First-principles data

Task: estimate the r²SCAN+rVV10 result for the (01-13) facet of trigonal BiCuTe₂ (P3m1).
Answer: specific surface energy 0.4 J m-2

Task: estimate the the study of adsorption in the RPA (on RPBE's orbitals and r²SCAN's structures) result for the (110) facet of chalcopyrite MgSiP₂ (sites: 1).
Answer: RPA adsorption energy of CO -0.43 eV